Calculations on NiCaSb (I41md, tetragonal) with r²SCAN yield a reflectivity at 450 nm of 35 %, a reflectivity at 550 nm of 46 %, a reflectivity at 633 nm of 54 % and a reflectivity at 650 nm of 56 %. With r2SCAN+rVV10, we obtain for PbIBr (P3m1) an electron effective mass m* of 0.42 m0.